Calculated properties

Calculations on atomic N adsorbed on Ru(10-15) precovered with 8.9 NH per nm² (1.35 nm² cell) with rev-vdW-DF2 (remark: the layer rearranges into a higher form than its reference, and a lower one may exist) yield a nearest-neighbour N_ads–Ru_surf distance of 1.93 Å.